Calculated properties

tetragonal La9Ru4In5 in I4/mmm by r2SCAN+SOC -> electronic DOS in a window of about ±0.4 eV centered on the Fermi energy 0.692 states/eV per atom
rhombohedral Hf2V3Pt in R-3m, neutral v_{Pt} defect, simulation box of 24 atoms by r2SCAN -> electronic DOS in a window of about ±0.4 eV centered on the Fermi energy 0.990 states/eV per atom
AlB2-type ScB2 in P6/mmm by LDA -> electronic DOS in a window of about ±0.4 eV centered on the Fermi energy 0.306 states/eV per atom
tetragonal ordered Ge0.5Si0.5NbSb in P-4m2, neutral Nb_{Sb} defect, simulation box of 24 atoms by optB86b-vdW -> electronic DOS in a window of about ±0.4 eV centered on the Fermi energy 0.342 states/eV per atom
Pt3B in P2221 by r2SCAN -> electronic DOS in a window of about ±0.4 eV centered on the Fermi energy 0.436 states/eV per atom
monoclinic Cu5AsSe6 in C2/m, neutral V_{Se} defect (site 1 of 2), simulation box of 36 atoms by HSE06 -> electronic DOS in a window of about ±0.4 eV centered on the Fermi energy 0.365 states/eV per atom
hexagonal Sc4ZnC2Bi in P-6m2, Lu_{Sc} defect (site 2 of 2), 1 in every 16 substituted by PBEsol -> electronic DOS in a window of about ±0.4 eV centered on the Fermi energy 0.571 states/eV per atom
rhombohedral Sr3MgY3S8 in R-3m by r2SCAN -> electronic DOS in a window of about ±0.4 eV centered on the Fermi energy 0.194 states/eV per atom
Nb8Ir in Fmmm, neutral Ir vacancy, 36-atom cell by HSE06 -> electronic DOS in a window of about ±0.4 eV centered on the Fermi energy 0.838 states/eV per atom
1T-TiTe2 by rev-vdW-DF2 -> electronic DOS in a window of about ±0.4 eV centered on the Fermi energy 0.540 states/eV per atom
orthorhombic SnS in Amm2 by r2SCAN -> electronic DOS in a window of about ±0.4 eV centered on the Fermi energy 0.048 states/eV per atom
tetragonal Cu4MnSe4 in I-42m by LDA -> electronic DOS in a window of about ±0.4 eV centered on the Fermi energy 0.443 states/eV per atom, spin polarisation near the Fermi level 59.92 %, maximum local spin moment 3.227 μB
tetragonal Ti8MnCu3 in P4/mmm, Cd_{Cu} defect (site 1 of 2), 1 in every 12 substituted by r2SCAN -> electronic DOS in a window of about ±0.4 eV centered on the Fermi energy 0.945 states/eV per atom
trigonal Ti6AlSn in P-3m1 by optB88-vdW -> electronic DOS in a window of about ±0.4 eV centered on the Fermi energy 1.137 states/eV per atom
rhombohedral CaTi4O8 in R-3m, neutral V_{O} defect (site 1 of 2), simulation box of 26 atoms by PBEsol -> electronic DOS in a window of about ±0.4 eV centered on the Fermi energy 0.617 states/eV per atom
hexagonal Zn7Al in P-6m2, Cd_{Zn} defect (site 3 of 3), 1 in every 21 substituted by LDA -> electronic DOS in a window of about ±0.4 eV centered on the Fermi energy 0.224 states/eV per atom
BaPd2Ag4 in I4/mmm, neutral Ba vacancy, 28-atom cell by HSE12s -> electronic DOS in a window of about ±0.4 eV centered on the Fermi energy 0.270 states/eV per atom
tetragonal Ag5Al in P4/mmm, neutral V_{Al} defect, simulation box of 24 atoms by PBEsol (remark: doubtful) -> electronic DOS in a window of about ±0.4 eV centered on the Fermi energy 0.310 states/eV per atom
kotulskite (PdTe) in P6_3/mmc, Ir_{Pd} defect, 1 in every 16 substituted by PBEsol -> electronic DOS in a window of about ±0.4 eV centered on the Fermi energy 0.511 states/eV per atom
hexagonal ordered Ti2Sn0.5Si0.5N in P-6m2 by HSE06 -> electronic DOS in a window of about ±0.4 eV centered on the Fermi energy 0.448 states/eV per atom
MoSi2-type Ti2Pd in I4/mmm by LDA -> electronic DOS in a window of about ±0.4 eV centered on the Fermi energy 0.807 states/eV per atom
triclinic V2CrS6 in P-1, Mo_{Cr} defect, 1 in every 4 substituted by SOGGA11 -> electronic DOS in a window of about ±0.4 eV centered on the Fermi energy 0.516 states/eV per atom, spin polarisation near the Fermi level -6.85 %, total spin moment m_s of the cell 5.122 μB, maximum local spin moment 2.058 μB
monoclinic Pd2Au8Ag in C2/m by HISS -> electronic DOS in a window of about ±0.4 eV centered on the Fermi energy 0.227 states/eV per atom
trigonal Mg6Rh2Pd in P-3m1, Zn_{Mg} defect (next to 3 Mg, 1 Pd and 3 Rh), 1 in every 24 substituted by r2SCAN -> electronic DOS in a window of about ±0.4 eV centered on the Fermi energy 0.315 states/eV per atom
orthorhombic TaMoCo5Pt in Amm2, Hf_{Ta} defect, 1 in every 4 substituted by PBEsol -> electronic DOS in a window of about ±0.4 eV centered on the Fermi energy 0.899 states/eV per atom, spin polarisation near the Fermi level -8.83 %, total spin moment m_s of the cell 7.541 μB, maximum local spin moment 0.533 μB
PdCuAl2 in P4/mmm, neutral Cu vacancy, 32-atom cell by r2SCAN -> electronic DOS in a window of about ±0.4 eV centered on the Fermi energy 0.206 states/eV per atom
Pd3Au3Ag in P63/m by r2SCAN -> electronic DOS in a window of about ±0.4 eV centered on the Fermi energy 0.609 states/eV per atom
trigonal V2Nb2C3Si in P3m1, Ti_{V} defect (site 3 of 4), Ti doping level: 25% by HISS -> electronic DOS in a window of about ±0.4 eV centered on the Fermi energy 0.348 states/eV per atom
monoclinic Cu8In3Sn in Cm, neutral V_{Cu} defect (site 4 of 4), simulation box of 36 atoms by r2SCAN -> electronic DOS in a window of about ±0.4 eV centered on the Fermi energy 0.236 states/eV per atom
trigonal Ru6Pt in P-3m1 by HSE06 -> electronic DOS in a window of about ±0.4 eV centered on the Fermi energy 0.680 states/eV per atom, arithmetic mean of the Voigt and Reuss shear moduli 167.1 GPa, Young's modulus (Voigt–Reuss–Hill average) 431.9 GPa, second-order elastic constant C11 596.7 GPa, second-order elastic constant C12 224.0 GPa, second-order elastic constant C13 215.3 GPa
trigonal ScAuGa in P31m by LDA -> electronic DOS in a window of about ±0.4 eV centered on the Fermi energy 0.366 states/eV per atom
hexagonal Ta4ZnGaC2 in P-6m2, Sn_{Ga} defect, 1 in every 4 substituted by PBEsol -> electronic DOS in a window of about ±0.4 eV centered on the Fermi energy 0.381 states/eV per atom